ordered WGe0.25Si1.75 [Amm2], neutral missing Si atom (VSi) (site 5 of 5), 24-atom host supercell / DFT (r2SCAN) / density of electronic states g(E) within roughly 0.4 eV on either side of the Fermi level 0.301 states/eV per atom
MnRbTe2(1 0 0) surface [I-4m2], d_slab = 6.5 Å / AM05 (remark: doubtful: it includes the strain energy of another functional's geometry) / surface energy per unit area 0.4 J/m2